DFT results

the gas-phase reaction Ga(OEt)3 + H2O → Ga(OH)(OEt)2 + EtOH was studied in r²SCAN-D4//PBE0-D3(BJ) (remark: not checked against measurements; the saddle lies below the separated products; the reactants first form a complex; the barrier from the reactants' complex may be much higher), where its apparent enthalpy barrier of the single step at 298 K, relative to infinitely separated reactants equals -46.7 kJ/mol. Within PBE0-D3(BJ)//ωB97X-D3(BJ), the vapor-phase oxidative addition (OA) step Pt(CH₂CHCH₂)₂ + HI → PtH(CH₂CHCH₂)₂I (remark: the same calculation in ωB97M-V missed its lab check on activation energies) is found to have an activation enthalpy ΔH‡ at 298 K for the singlet pathway from isolated reactants of 11.8 kJ/mol. Within r²SCAN+rVV10//PBE0-D3(BJ), the gas-phase reaction SiH3I → SiH2 + HI (remark: the same calculation in ωB97M-V missed its lab check on main-group barriers; the saddle lies below the separated products) is found to have a ΔH‡_298 (single step) of 288.0 kJ/mol. the gas-phase reaction GeH3(NEt2) → GeH2 + HNEt2 was studied in PBE0-D3(BJ) (remark: not checked against measurements), where its ΔH^‡(298 K), single step equals 201.7 kJ/mol and its molar entropy of activation for one step at 298 K and 1 bar equals 0 J/(mol K). the gas-phase ligand exchange SiBr4 + SiH2Cl2 → SiBr3Cl + SiH2BrCl was studied in ωB97M-V//ωB97X-D3(BJ) (remark: not checked against measurements), where its activation enthalpy ΔH‡ at 298 K for the singlet pathway from isolated reactants equals 181.6 kJ/mol. Within PBE0-D3(BJ), the gas-phase reaction WCl6 + HF → WFCl5 + HCl (remark: not checked against measurements; the barrier from the reactants' complex may be much higher) is found to have an apparent enthalpy barrier of the single step at 298 K, relative to infinitely separated reactants of 88.8 kJ/mol and an activation entropy at 298 K and 1 bar for a single step, relative to separated reactants of -128 J/(mol K). the gas-phase reaction Te(NMe2)2 + H2O → Te(NMe2)(OH) + HNMe2 was studied in CCSD(T)//PBE0-D3(BJ) (remark: not checked against measurements; the barrier from the reactants' complex may be much higher), where its apparent enthalpy barrier of the single step at 298 K, relative to infinitely separated reactants equals 38.8 kJ/mol. Within r²SCAN+rVV10//PBE0-D3(BJ), the gas-phase reaction AlH2(N(CH3)2) → AlH3 + CH3NCH2 (remark: the same calculation in ωB97M-V missed its lab check on main-group barriers; the saddle lies below the separated products) is found to have a ΔH‡_298 (single step) of 142.9 kJ/mol.